1. CoAg3 (Pmm2), uniaxially strained by +3% along [100]: GGA-PBEsol longest distance from Co to its first shell of neighbours 2.811 Å, mean transverse strain -1.012 %
2. FeCoPtNi (Pmmm), under biaxial strain of +1.2% in the (010) plane: GGA-PBEsol longest distance from Co to its first shell of neighbours 2.601 Å, strain normal to the (010) plane -1.435 %
3. PtCo3Ge2Si2 (Pm), uniaxially strained by +2% along [001]: r²SCAN longest distance from Co to its first shell of neighbours 2.975 Å, mean transverse strain -0.620 %
4. Cs2CoSe2 (Ibam), under biaxial strain of -1.6% in the (100) plane: GGA-PBEsol (remark: not the ground state) longest distance from Co to its first shell of neighbours 2.397 Å, strain normal to the (100) plane 1.776 %
5. orthorhombic dicobalt phosphide, under biaxial strain of -1.2% in the (100) plane: GGA-PBEsol longest distance from Co to its first shell of neighbours 2.946 Å, strain normal to the (100) plane 1.568 %
6. RuCoSi2 (P21), under biaxial strain of -4.5% in the (001) plane: GGA-PBEsol longest distance from Co to its first shell of neighbours 2.902 Å, strain normal to the (001) plane 5.407 %
7. FeCoNi2 (Pmm2), -3% biaxial strain in the (001) plane: GGA-PBEsol longest distance from Co to its first shell of neighbours 2.476 Å, strain normal to the (001) plane 3.330 %
8. Ce2CoAgIn (Pmc21), under biaxial strain of +1% in the (100) plane: GGA-PBE longest distance from Co to its first shell of neighbours 2.892 Å, strain normal to the (100) plane -1.193 %
9. CoAgCu2 (Pmm2): GGA-PBEsol longest distance from Co to its first shell of neighbours 2.659 Å
10. Ta2Mo3Co3 (Amm2), under an applied pressure of 2.5 GPa: GGA-PBE longest distance from Co to its first shell of neighbours 3.133 Å, change in volume -1.106 %
11. Mn3Fe9Co4 (Pmmm): GGA-PBE longest distance from Co to its first shell of neighbours 2.461 Å
12. RuRhCo2Al4 (Pmm2), +1% uniaxial strain along [001]: GGA-PBEsol longest distance from Co to its first shell of neighbours 2.927 Å, mean transverse strain -0.228 %
13. CoTiNi2Ge4 (Pm), +3% biaxial strain parallel to (100), zero out-of-plane strain: GGA-PBEsol (remark: doubtful) longest distance from Co to its first shell of neighbours 3.023 Å
14. Ta4Co6RhCu (Cm), under biaxial strain of -0.8% in the (100) plane: GGA-PBEsol longest distance from Co to its first shell of neighbours 2.920 Å, strain normal to the (100) plane 0.688 %
15. CoMoGe2 (P21), -1% uniaxial strain along [010]: GGA-PBEsol longest distance from Co to its first shell of neighbours 3.046 Å, mean transverse strain 0.331 %
16. RuCo3NiSi10 (Imm2), +2% biaxial strain in the (001) plane: r²SCAN longest distance from Co to its first shell of neighbours 2.336 Å, strain normal to the (001) plane -2.252 %
17. MnCoNi2 (Pmmm): GGA-PBE longest distance from Co to its first shell of neighbours 2.519 Å
18. CoNiSi2 (Pmn21), under biaxial strain of -1% in the (001) plane: GGA-PBEsol longest distance from Co to its first shell of neighbours 2.720 Å, strain normal to the (001) plane 0.924 %
19. CoNiGeSi (Pmc21), uniaxially strained by -3% along [100]: GGA-PBEsol longest distance from Co to its first shell of neighbours 2.374 Å, mean transverse strain 1.232 %
20. RuRhCo2 (Cmmm), +0.8% biaxial strain in the (001) plane: GGA-PBEsol longest distance from Co to its first shell of neighbours 2.606 Å, strain normal to the (001) plane -0.510 %
21. arsenopyrite-type cobalt diantimonide, under biaxial strain of +1% in the (001) plane: GGA-PBEsol longest distance from Co to its first shell of neighbours 2.576 Å, strain normal to the (001) plane -0.658 %
22. CoPtNi2Si4 (P21/m), under biaxial strain of +1.6% in the (001) plane: GGA-PBE longest distance from Co to its first shell of neighbours 2.814 Å, strain normal to the (001) plane -1.406 %
23. Co2PtAl (Pmmm): GGA-PBEsol longest distance from Co to its first shell of neighbours 2.677 Å
24. Zr2Ti2CoPt (C2/m), under biaxial strain of -1% in the (100) plane: GGA-PBEsol longest distance from Co to its first shell of neighbours 2.610 Å, strain normal to the (100) plane 1.056 %